* tetragonal Sc₄AsTe₃ (No. 139): the RPA on the bulk modulus (on r²SCAN's orbitals) bulk modulus by the RPA 68.8 GPa